DFT results

When CdSiP2 (I-42d) is measured, the band gap is 2.2 eV. At the HISS level, CdSiP$_2$ chalcopyrite shows a computed band gap of 2.27 eV.